First-principles data

Formula  System  Functional  Remark  min E_seg vs. substitutional solute in bulk TiSi2 (E_seg < 0: segregation favored) [eV]
P-for-Ti substitutional defect at the coincidence heterointerface between C54 TiSi2(001) and N-terminated TiN(111)  one solute atom per 1.38 nm², matched at 7:19 surface cells, rotated by 4.2°, TiN strained by -3.1% and -3.6%, with a the shortest axis and c the longest  RPBE  not checked against measurements; an idealized interface, with no sites tried inside the TiN; the solute relaxes over 1 Å off that site  -1.65